First-principles data

According to binary-encounter-Bethe (BEB) theory on Hartree-Fock orbitals with an ωB97M-V threshold, gaseous InO (name: indium monoxide) (remark: not checked against measurements) has a total ionization cross section at an incident electron energy of 70 eV of 5.48 Å², a total ionization cross section at an incident electron energy of 100 eV of 5.48 Å², a total ionization cross section at an incident electron energy of 200 eV of 4.66 Å², a total ionization cross section at an incident electron energy of 500 eV of 2.97 Å² and a total ionization cross section at an incident electron energy of 1000 eV of 1.87 Å².
According to binary-encounter-Bethe (BEB) theory on Hartree-Fock orbitals with an ωB97M-V threshold, gaseous BBr3(OMe2) (name: tribromo(dimethyl ether)boron) (remark: not checked against measurements) has a total ionization cross section at an incident electron energy of 70 eV of 20.5 Å², a total ionization cross section at an incident electron energy of 100 eV of 19.5 Å², a total ionization cross section at an incident electron energy of 200 eV of 15.1 Å², a total ionization cross section at an incident electron energy of 500 eV of 8.65 Å² and a total ionization cross section at an incident electron energy of 1000 eV of 5.19 Å².
According to binary-encounter-Bethe (BEB) theory on Hartree-Fock orbitals with an ωB97M-V threshold, gaseous MnCp(OH) (name: (cyclopentadienyl)(hydroxo)manganese) (remark: not checked against measurements; its ionization threshold is unsure; Hartree-Fock's electronic state may differ from DFT's) has a total ionization cross section at an incident electron energy of 70 eV of 15.4 Å², a total ionization cross section at an incident electron energy of 100 eV of 15.3 Å², a total ionization cross section at an incident electron energy of 200 eV of 12.6 Å², a total ionization cross section at an incident electron energy of 500 eV of 7.66 Å² and a total ionization cross section at an incident electron energy of 1000 eV of 4.73 Å².
According to binary-encounter-Bethe (BEB) theory on Hartree-Fock orbitals with an ωB97M-V threshold, gaseous SiF2(NHtBu) (name: (tert-butylamido)difluorosilicon) (remark: not checked against measurements) has a total ionization cross section at an incident electron energy of 70 eV of 16.0 Å², a total ionization cross section at an incident electron energy of 100 eV of 16.0 Å², a total ionization cross section at an incident electron energy of 200 eV of 13.3 Å², a total ionization cross section at an incident electron energy of 500 eV of 8.07 Å² and a total ionization cross section at an incident electron energy of 1000 eV of 4.97 Å².